bare Co(0001), surface Co atom (bonded to 9 Co, and to Cl and Sn of the adsorbate; 0.1 Å above the adsorbate-free surface's top heavy atom) beside reacted SnCl4 (split into Sn (on Co) and 4 × Cl (on Co)), coverage 1.19 per nm² by PBEsol ΔSCF on r2SCAN+rVV10 geometries (remark: its lab check passed, but had no case like this; its calibration, in a metal, may not carry over; other products may be lower; about the mean of a spin-split line) => Co 2p3/2 BE (vs. EF, one-point calibration to experiment) 778.13 eV